| Formula | Symmetry | Theory | Plasma frequency [eV] | Rms Fermi velocity [×10⁵ m/s] | Resistivity times mean free path [×10⁻¹⁶ Ω m²] | Lowest plasma frequency [eV] | Highest plasma frequency [eV] | Resistivity times mean free path along best axis [×10⁻¹⁶ Ω m²] |
|---|---|---|---|---|---|---|---|---|
| Ga2InSc | #123 | DFT-r2SCAN | 6.31 | 8.67 | 11.7 | 5.96 | 6.96 | 9.76 |
| AgGaSn | P4/nmm | DFT-r2SCAN | 7.95 | 11.9 | 9.74 | 5.95 | 8.78 | 8.19 |
| ZnPt2Sc | #139 | DFT-r2SCAN | 5.55 | 8.30 | 13.5 | 3.71 | 8.05 | 6.40 |
| Mg2PdAu4Zn | P4/mmm | DFT-r2SCAN | 7.40 | 10.6 | 9.91 | 6.84 | 7.66 | 9.41 |